Task: estimate the PBEsol ΔSCF on r2SCAN+rVV10 geometries result for a surface Cu atom (bonded to 9 Cu, and to Mo of the adsorbate; 0.1 Å below the adsorbate-free surface's top heavy atom) beside reacted MoOCl4 (split into Cl3MoO (on Cu) and Cl (on Cu)) on uncovered (111) face of copper (adsorbed at a surface density of 1.14 × 10¹⁴ per cm²) (remark: its lab check passed, but had no case like this; other products may be lower).
Answer: core-level Cu 2p3/2 binding energy (from the Fermi level, calibrated to one measured line) 932.92 eV and core-level Cu 2p3/2 binding-energy shift (relative to the substrate's own line) 0.11 eV